Calculated properties

Task: estimate the GLLB-SC result for zinc blende BeTe.
Answer: calculated smallest direct gap 4.930 eV
In the lab, it shows a smallest direct gap of 4.2 eV.

Task: estimate the PET-OMat-S (machine-learned potential) result for Ca<sub>2</sub>ZnBi<sub>2</sub> [Ibam].
Answer: shear modulus (VRH average) 14.02 GPa and Hill-averaged Young's modulus 37.00 GPa

Task: estimate the GGA-PBE result for Fe<sub>3</sub>Ni [Pm-3m] (cell parameters taken from Fe<sub>3</sub>Pt).
Answer: calculated VBM–CBM gap 0.00 eV

Task: estimate the GGA-PBE result for Pb<sub>2</sub>Sn<sub>2</sub>S<sub>3</sub>Se [Pm].
Answer: volume per atom 27.4 Å^3/atom

Q: What does PET-MAD-S 1.6 (machine-learned potential) give for YSc3BN5 [R3m]?
A: The frequency of the lowest Γ-point optical mode (negative values denote imaginary frequencies) is -549.4 cm-1.

Task: estimate the RPBE result for KLaIrO4 [I4mm] (remark: doubtful: it includes the strain energy of another functional's geometry).
Answer: E<sub>f</sub> -1.72 eV per atom

Task: estimate the GGA-PBEsol result for SnAlGe2 [Pmm2].
Answer: crystal density 5.957 g/cm^3, average distance from each atom to its closest neighbor 2.742 angstrom, lattice parameter a 4.951 angstrom, b lattice parameter 5.471 angstrom, lattice constant c 2.994 angstrom and ⟨d<sub>NN</sub>⟩ (Al site, 6-fold coordination) 2.841 angstrom

Q: What does MACE-MPA-0 (machine-learned potential) give for FeCoSn<sub>2</sub> [P6/mmm]?
A: The single-crystal elastic constant C44 is 57.87 GPa.